{"formula": "In2Ta3S6", "sg": "R32, #155", "xc": "r²SCAN+rVV10", "formation energy [eV per atom]": -1.07}
{"formula": "Ca2CoAlCr2O8", "sg": "P21/c, #14", "xc": "r²SCAN", "formation energy [eV per atom]": -2.65}
{"formula": "GdZn7TiV15O48", "sg": "P1, #1", "xc": "r²SCAN", "formation energy [eV per atom]": -2.43}
{"formula": "InTi3S6", "sg": "C2/m", "xc": "r²SCAN+rVV10", "formation energy [eV per atom]": -1.41}
{"formula": "CuOsO4", "sg": "I41md, #109", "xc": "r²SCAN", "formation energy [eV per atom]": -0.95}
{"formula": "CaYGe2", "sg": "Cmcm", "xc": "r²SCAN", "formation energy [eV per atom]": -0.75}
{"formula": "LaY2Si2Te", "sg": "Pmmn, #59", "xc": "r²SCAN", "formation energy [eV per atom]": -1.09}
{"formula": "ordered Na0.4Li0.6FeO2", "sg": "Pna21, #33", "xc": "r²SCAN+U+rVV10", "formation energy [eV per atom]": -1.85}
{"formula": "Y5Co4Ga3", "sg": "Pm, #6", "xc": "r²SCAN", "formation energy [eV per atom]": -0.28}
{"formula": "V2B5", "sg": "Fmmm", "case": "no spin", "xc": "r²SCAN", "formation energy [eV per atom]": -0.57}
{"formula": "La2AcWO6Cl3", "sg": "P21/m", "xc": "r²SCAN+rVV10", "formation energy [eV per atom]": -3.30}
{"formula": "RbAgMgCdSe4", "sg": "P3m1", "case": "no spin", "xc": "r²SCAN", "formation energy [eV per atom]": -0.70}
{"formula": "CsPt2Te3", "sg": "P-3m1, #164", "xc": "r²SCAN+rVV10", "formation energy [eV per atom]": -0.67}
{"formula": "Ge2SiO6", "sg": "P42/mnm", "xc": "HSEsol", "formation energy [eV per atom]": -2.17}
{"formula": "Pb9Bi8Te9", "sg": "Amm2", "case": "no spin", "xc": "r²SCAN+rVV10", "formation energy [eV per atom]": -0.31}
{"formula": "RhHfF7", "sg": "P21/c, #14", "xc": "r²SCAN", "formation energy [eV per atom]": -3.02}
{"formula": "ScTe", "sg": "P4/nmm, #129", "xc": "r²SCAN+rVV10", "formation energy [eV per atom]": -1.30}
{"formula": "TlCuZn14S16", "sg": "Cm, #8", "xc": "r²SCANh", "formation energy [eV per atom]": -0.93}
{"formula": "K2ZnNiO4", "sg": "P2/c, #13", "xc": "r²SCAN", "formation energy [eV per atom]": -1.31}
{"formula": "Bi4Al5Ir3O18", "sg": "P2", "xc": "r²SCAN", "formation energy [eV per atom]": -1.95}
{"formula": "Sc3C2", "sg": "Fddd", "xc": "GGA-PBEsol", "formation energy [eV per atom]": -0.50}
{"formula": "Ni4Ge3P9", "sg": "R-3, #148", "xc": "r²SCAN", "formation energy [eV per atom]": -0.29}
{"formula": "TlPbY15Ni15O56", "sg": "R-3m, #166", "xc": "r²SCAN+U", "formation energy [eV per atom]": -2.13}
{"formula": "Li7TaO6", "sg": "P-1, #2", "xc": "r²SCAN+rVV10", "formation energy [eV per atom]": -2.43}